Calculations on the reaction Ru(hfac)2(CO)2* → Ru(hfac)2(CO)* + CO* on Ru(0001) (hfac: hexafluoroacetylacetonate) with r2SCAN+rVV10//rev-vdW-DF2 (remark: the same calculation in rev-vdW-DF2 missed its lab check) yield an activation energy (Ea) relative to the adsorbed reactant state of 0.48 eV and a transition-state energy relative to the gas-phase reactant of -3.97 eV. With rev-vdW-DF2, we obtain for Si2H6(ads) → SiH3SiH2(ads) + H(ads) on Mo(110) at a Si precoverage of 10.7 nm⁻² (1.12 nm² cell) (remark: this method missed its lab check on clean surfaces' barriers) an activation energy (Ea) relative to the adsorbed reactant state of 0.17 eV, a reverse activation barrier from the separately adsorbed products of 1.29 eV and a transition-state energy relative to the gas-phase reactant of -0.23 eV.